Calculated properties

DFT-HSE06 run on Ti₅Al₂N₃ (space group No. 166), neutral point defect Al(Ti) (site 2 of 3), 40 atoms per supercell, pure elements as reference (remark: doubtful: it includes the strain energy of another functional's geometry) finished: defect formation enthalpy ΔHf = 2.16 eV
PBEsol+D3 run on Cs₄Au₂AsBi (space group No. 38), neutral point defect Liᵢ, 32 atoms per supercell, pure elements as reference (remark: doubtful: it includes the strain energy of another functional's geometry) finished: defect formation enthalpy ΔHf = 0.75 eV